Calculations on Sr2NiIr3As4 (P-4m2) with r2SCAN yield a formation energy per atom of -0.65 eV per atom.